DFT results

Task: estimate the r²SCAN result for Nb3Si2 (P4/mbm) (+1.6% biaxial strain in the (100) plane, other dimensions held).
Answer: calculated electronic band gap 0.0 eV

Q: What does MACE-MPA-0 (machine-learned potential) give for ordered Ba0.5Ca0.5ZrO3 (Amm2, #38) (remark: without LO-TO splitting)?
A: The highest Γ-point phonon frequency is 758 1/cm.

Q: What does PBEsol+SOC give for intermetallic WPd12 (Im-3, #204)?
A: The calculated electronic band gap is 0.0 eV.

Task: estimate the r²SCAN result for ordered Mg0.25Hg0.75S0.625Se0.375 (P3m1, #156) ((11-20) biaxial strain, ε = -2.4%).
Answer: strain perpendicular to the (11-20) plane 2.872 %